First-principles data

[HSEsol] rhombohedral LaZnSbS in R-3m: calculated maximum gap around the Fermi energy = 0.261 eV, calculated energy of the lowest unoccupied state relative to the highest occupied state = 0.261 eV
[hybrid DFT (HSE06)] cubic LiScRhSb in F-43m: calculated maximum gap around the Fermi energy = 1.144 eV, calculated energy of the lowest unoccupied state relative to the highest occupied state = 1.144 eV